Computed values

aqueous cleavage of the Ti-N bond of Ti(OOH)(OH)2-NHTi(OH)3 (a cluster model of titanium nitride in peroxide) by H2O2 (keeping its O-O bond), 3 further explicit waters, etchant at 1 mol/L, an alternative to the lowest path found, a path on which the metal first binds the new group by ωB97M-V/C-PCM//B3LYP-D4 (remark: this method missed its lab check; the metal has fewer neighbors than in many solids, so may react far more easily than its film; the metal may hold too few waters; ωB97M-V's barriers on metals are below measured ones; forms with a further bridge, which can be much lower, were left out) → Gibbs energy barrier at 25 °C (largest rise from the reactants or any minimum reached first) 63.4 kJ/mol